TM gives the (11-20) surface of CaZn (R-3m) (10.9 Å film) a theoretical energy band gap of 0.00 eV.
HSE06 gives the neutral Rb vacancy (V_Rb) in CrLiRbO4 (P31c, #159) (42-atom cell, μ_i = μ_i(pure element)) (remark: doubtful: it includes the strain energy of another functional's geometry) a formation energy of 6.20 eV.
LDA gives the neutral Mg vacancy (V_Mg) (site 2 of 5) in Mg15Sb (P-6m2, #187) (simulation box of 48 atoms) a density of states N(E) averaged over approximately E_F ± 0.4 eV of 0.420 states/eV per atom.
PET-OMat-S (machine-learned potential) predicts that a Ti dopant on a vanadium site (Ti_V) in VNb2Hf2C5 (R3m, #160) (sublattice concentration 1/4) has a substitution energy of -1.05 eV.